[rev-vdW-DF2] RuI₃ on Al-terminated RuAl(100) (remark: some starts fell apart, so it may be short-lived): minimum bond length from adsorbed-species ruthenium to surface aluminum = 2.47 Å, shortest Ru_ads–Ru_surf distance = 2.92 Å, minimum bond length from adsorbed-species iodine to surface aluminum = 2.75 Å, longest ruthenium-iodine bond length in the adsorbate = 2.92 Å